Calculated properties

rev-vdW-DF2 run on elementary step AlH(CH3)2* → Al(CH3)2* + H* on IrAl(110) (Al/Ir termination, F precoverage 9.8 nm⁻²), 1.02 nm² cell (remark: this method missed its lab check on clean surfaces' barriers; the layer has a lower arrangement that the search missed; the saddle has no imaginary mode on a rigid slab; the surface itself rearranges; the layer rearranges into a higher form than its reference, and a lower one may exist; the search may have missed a lower arrangement of the layer; may include a further rebuilding of the surface) finished: apparent activation energy relative to the gas-phase reactant = -3.77 eV